Computed values

We ran vdW-DF-cx on CaTiO2Cl2 (Pmm2) and found that its average volume per atom is 18.5 Å³/atom.